Calculated properties

Q: What does DFT (PBEsol) give for ordered Ba0.5Ca0.5Hf0.5Zr0.5O3 (F-43m, cubic) (remark: doubtful)?
A: The orientationally averaged effective hole mass (harmonic average) is 1.232 m0.

Task: estimate the DFT (r2SCAN) result for PbNb2O6 (R3, rhombohedral) (+1% (0001) biaxial strain).
Answer: orientationally averaged effective hole mass (harmonic average) 2.365 m0, strain energy Es 1.384 meV atom⁻¹ and half-trace of the in-plane stress tensor (compression negative) 1.948 GPa

Task: estimate the DFT (PBEsol) result for RbInTe2 (I4/mcm, tetragonal).
Answer: orientationally averaged effective hole mass (harmonic average) 0.720 m0

Task: estimate the GLLB-SC result for Cs2KYCl6 (Fm-3m, cubic) (remark: doubtful).
Answer: orientationally averaged effective hole mass (harmonic average) 2.819 m0

Q: What does DFT (PBEsol) give for an ultrathin sheet of ordered HfSe1.5S0.5 (uniaxially strained by -0.8% along a shortest lattice vector)?
A: The orientationally averaged effective hole mass (harmonic average) is 0.169 m0, the strain energy Es is 0.759 meV atom⁻¹ and the in-plane uniaxial stress (+ tensile, − compressive) is -0.608 N/m.

Task: estimate the LAK result for La4Y2O9 (C2/m, monoclinic) ((001) in-plane biaxial strain of +3%, no out-of-plane cell relaxation).
Answer: orientationally averaged effective hole mass (harmonic average) 1.726 m0

Q: What does rSCAN give for an ultrathin sheet of BiSbTe3 (strained +3% along both in-plane axes)?
A: The orientationally averaged effective hole mass (harmonic average) is 0.343 m0.

Q: What does PBE+D3(BJ) give for Li2CuClBr2 (P3m1, trigonal) (remark: doubtful)?
A: The orientationally averaged effective hole mass (harmonic average) is 2.107 m0.

Task: estimate the GFN1-xTB (tight binding) result for willemite-II Si3N4 (-1.2% uniaxial strain parallel to [111]) (remark: doubtful).
Answer: orientationally averaged effective hole mass (harmonic average) 2.350 m0

Task: estimate the DFT (r2SCAN) result for YTaO4 (P-4m2, tetragonal) (remark: doubtful).
Answer: orientationally averaged effective hole mass (harmonic average) 1.335 m0

Task: estimate the DFT (r2SCAN) result for Ca2OCl2 (Cmmm, orthorhombic).
Answer: orientationally averaged effective hole mass (harmonic average) 1.533 m0

Task: estimate the DFT (LDA) result for Be3CS (P3m1, trigonal) (remark: doubtful).
Answer: orientationally averaged effective hole mass (harmonic average) 0.765 m0

Task: estimate the DFT (PBEsol) result for KAgBr2 (P-3m1, trigonal).
Answer: orientationally averaged effective hole mass (harmonic average) 1.002 m0

Task: estimate the DFT (PBE) result for InAl2N3 (Cmc21, orthorhombic) (-2% (001) biaxial strain).
Answer: orientationally averaged effective hole mass (harmonic average) 0.684 m0, strain energy Es 11.93 meV atom⁻¹ and half-trace of the in-plane stress tensor (compression negative) -7.967 GPa

Q: What does DFT (r2SCAN) give for ordered Zr0.5Ti0.5Cl4 (P2, monoclinic) (+1% (001) biaxial strain) (remark: doubtful)?
A: The orientationally averaged effective hole mass (harmonic average) is 1.937 m0.

Q: What does DFT (LDA) give for GaN (P63/mmc) (remark: doubtful)?
A: The orientationally averaged effective hole mass (harmonic average) is 1.556 m0.
In the lab, GaN (hexagonal, P63mc) shows a hole mass of 0.8 m_e (300 K).